Calculated properties

193Ir Mössbauer spectroscopy of RuIr₂ (Immm) was studied in r2SCAN, where its iridium isomer shift referenced to metallic iridium equals 0.49 mm/s.

Within r2SCAN, 193Ir Mössbauer spectroscopy of Y₂IrPd₃Ge₄ (P4mm) is found to have an iridium isomer shift referenced to metallic iridium of 0.52 mm/s.

Within r2SCAN, the 193Ir Mössbauer spectrum of La2Ir2Cu (C2/c) is found to have an iridium isomer shift referenced to metallic iridium of 1.79 mm/s.

Within r2SCAN, 193Ir Mössbauer spectroscopy of Ba₂Ir₂Sn₂N (C2/m) is found to have an iridium isomer shift referenced to metallic iridium of 0.72 mm/s.

Within r2SCAN, 193Ir Mössbauer spectroscopy of CaNbIr (P4/nmm) is found to have an iridium isomer shift referenced to metallic iridium of 2.80 mm/s.

193Ir Mössbauer spectroscopy of Ba₂IrAu (P2₁/m) was studied in r2SCAN, where its iridium isomer shift referenced to metallic iridium equals 2.38 mm/s.

193Ir Mössbauer spectroscopy of Ni₂IrPd (Pmmm) was studied in r2SCAN, where its iridium isomer shift referenced to metallic iridium equals 0.69 mm/s.

Within r2SCAN, 193Ir Mössbauer spectroscopy of Zr₃Rh₂IrGa₃ (P6̄2m) is found to have an iridium isomer shift referenced to metallic iridium of 0.69 mm/s.